Computed values

crystal; space group; case; functional; remark; result; observed
Al31 W1(211) surface; Pm-3m; -; r2SCAN; -; E_surf 1.1 J/m^2; -
Ca2MgPd2; Immm; neutral Ca vacancy; r2SCAN; -; vacancy-induced change in total magnetic moment 0.00 μB; -
Nb3 Ni2 Ta1; Fmm2; -; r2SCAN; -; net spin moment 0.0 μB/atom; -
Ga4 Hg1 Sb4 Te1; R3m; -; r2SCAN; -; calculated smallest valence-to-conduction band separation at the same k-point 0.12 eV; -
Y7Cu3Te12; P1; -; r2SCAN; -; "mass density 5.65 g/cm³; ΔE vs. competing phases 17 meV per atom; cohesive energy per atom 4.43 eV atom⁻¹"; -
TcCuAl2; P4/mmm; -; r2SCAN; -; K0 177 GPa; -
Bi1 Ga3 N20 O56(001) surface; I-4; -; r2SCAN+rVV10; perhaps lowered by a distortion; E_surf 0.2 J/m^2; -
AlB2-type NbB2; P6/mmm; single silver impurity atom; r2SCAN; -; "solution enthalpy ΔH_sol of silver 2.95 eV; Ag solution enthalpy at saturation 2.95 eV; relaxation volume of the Ag solute 2.8 Å3"; -
Pd1 Pt2 Si1(112) surface; Cmcm; -; r2SCAN; on (112), O next to Si, H to Pt; "H2O dissociation barrier relative to the adsorbed molecule at the r2SCAN level 0.36 eV; H2O dissociated-state energy with the fragments next to each other (r2SCAN meta-GGA) -1.15 eV; DFT-r2SCAN transition-state energy for bond cleavage in H2O -0.074 eV"; -
La1 Mo16 O48 Y15(22-1) surface; Cm; -; r2SCAN+U; -; E_surf 1.6 J/m^2; -
wurtz-stannite AgCd2GaS4(010) surface; -; -; r2SCAN+rVV10; -; E_surf 0.5 J/m^2; -
In2 O7 Si2; C2/m; Mn interstitial; r2SCAN, against HSE06's band edges; -; deepest defect level measured from the nearest band edge 1.49 eV; -
B4 Ga3 Pt9; P-62c; -; r2SCAN; -; K0 208 GPa; -
Zr6N5; C2/m; (131) surface; the study of adsorption in HSE06 (starting from r2SCAN's structures); -; adsorption energy E_ads of O at the HSE06 level -2.477 eV; -
Nb3 V1; Cmcm; -; PBEsol; -; net spin moment 0.0 μB/atom; -
Cu; Fm-3m; -; r2SCAN; -; "rigidity modulus 58 GPa; E-modulus 154 GPa"; shear modulus 48 GPa (bulk), Young's modulus 130 GPa (soft)